Within PET-OMat-S (machine-learned potential), a neutral S vacancy (site 5 of 5) in Sn4S5Se3 in P1 (24-atom cell, from the pure elements) (remark: doubtful: it includes the strain energy of another functional's geometry) is found to have a defect formation enthalpy ΔH_f of 1.3 eV.

Within MACE-MPA-0+D3(BJ) (machine-learned potential), ScSbSe2Te in R3m is found to have an elastic stiffness coefficient c44 of 15.90 GPa and a polycrystalline Poisson's ratio ν (Hill average) of 0.244.

LiAu in R-3m, No. 166 was studied in PET-MAD-S 1.6 (machine-learned potential), where its V/N equals 15 A^3/atom.

Within PBE+D4, Ag substituting for Hg (site 1 of 2) in HgZnS2 in P3m1 (1 in 8) (remark: doubtful: it includes the strain energy of another functional's geometry) is found to have a ΔE_sub of 0.5 eV.